Calculated properties

LaAuSeSO$_8$ in P3m1, No. 156 by r2SCAN (remark: doubtful) -> hole eff. mass (directional harmonic avg.) 5.694 m_e
Be$_8$CoIrAl$_2$ in P$\bar{4}$m2, No. 115, +0.5% uniaxial strain along [100] by r2SCAN -> hole eff. mass (directional harmonic avg.) 0.295 m_e, E$_{strain}$ 0.262 meV atom⁻¹, uniaxial normal stress (compression negative) 1.919 GPa
C12H8AgN5O3 in C2, at 3 GPa by LDA -> hole eff. mass (directional harmonic avg.) 3.226 m_e
CaSnN2 in P4/nmm by AM05 -> hole eff. mass (directional harmonic avg.) 0.590 m_e
C$_8$H$_7$BrO$_2$ in P$\bar{1}$, No. 2, at 8 GPa by GAM (remark: doubtful) -> hole eff. mass (directional harmonic avg.) 1.987 m_e
Ba$_4$PbBr$_{10}$ in I4/m, No. 87 by LDA (remark: doubtful) -> hole eff. mass (directional harmonic avg.) 1.003 m_e
YSeCl in Pmmn, No. 59 by LDA (remark: doubtful) -> hole eff. mass (directional harmonic avg.) 0.621 m_e
YBO$_2$Se in Cmc2$_1$, No. 36, +1.2% uniaxial strain along [010] by HSE06 (remark: doubtful) -> hole eff. mass (directional harmonic avg.) 0.691 m_e